Calculations on HfBi (Cmcm) with r²SCAN yield a bulk elastic modulus of 94 GPa.
Calculations on AgIn3Sb2Se2 (P-4m2) with r2SCAN+rVV10 yield a shear modulus of 16 GPa and an elastic modulus of 44 GPa.